Hf₂Ru (P4/mmm, No. 123), (110) facet, 6.8 Å thick layer / LDA / workfunction 3.98 eV
Ba₃CaZn₂N₂Sb₂ (Pm, No. 6) / WC / hole effective mass (harmonic mean over directions) 0.197 m_e / mixing enthalpy with respect to P21/m Ca₂ZnNSb and P21/m Ba₂ZnNSb 16.91 meV per atom
Cd₂HgS₂Te (Imm2, No. 44), neutral Cd-site vacancy (V_Cd), 30-atom supercell, referenced to the pure elements / SevenNet-0 (machine-learned potential) / defect formation enthalpy ΔHf 2.12 eV
RuCoCu₂Al₄ (P4mm, No. 99), Al-site Sn (Sn_Al) (next to 6 Al, 4 Co and 4 Cu), sublattice concentration 1/16 / PBEsol+DMFT / highest long-lived on-site d-electron moment in the paramagnetic (PM) phase 0.245 μB / maximum short-time (τ = 0) d-shell moment 1.338 μB
Ga₈P₃As₅ (Cm, No. 8), neutral P-site vacancy (V_P) (site 1 of 3), periodic cell with 32 atoms / r2SCAN+D3(BJ) (remark: doubtful) / total spin moment per cell 0.333 μB / largest atomic spin magnetic moment 0.053 μB
Bi₃AsS₃ (P2₁/m, No. 11), (010) facet, 10.3 Å thick layer / HSE06 / mean nearest-neighbor separation 2.613 Å / film thickness (nucleus to nucleus) 8.390 Å / minimum interatomic distance 2.397 Å
Ti₂Co (I4/mcm, No. 140), neutral antisite Ti on the Co sublattice (Ti_Co), supercell size: 24 atoms, chemical potential limit: Co-rich / r2SCAN / defect formation enthalpy ΔHf 2.15 eV
Mg₃Cd₂HgTe₆ (P3m1, No. 156), neutral antisite Cd on the Mg sublattice (Cd_Mg) (site 3 of 3), periodic cell with 48 atoms / AM05 / calculated largest gap near EF 0.565 eV / calculated E_gap (HOMO-LUMO) 0.565 eV
TlTaSe₃ (Pnma, No. 62), (001) facet, 7.4 Å thick layer / PBEsol / E_vac − E_CBM 4.79 eV
CaMgAl₄ (F4̄3m, No. 216) / HSE06 / bulk modulus K 60 GPa
Cu4InSb (F-43m) / r2SCAN / lattice constant a 7.168 Å
HfPd₂Te₆ (P3̄m1, No. 164), Pd-site Pt (Pt_Pd), sublattice concentration 1/8 / r2SCAN+D3(BJ) / lattice constant a 4.014 Å / cell length c 17.42 Å / doped-site bond distance d_avg, averaged over the 6 nearest neighbours 2.682 Å / relative change in mean atomic volume 0.146 %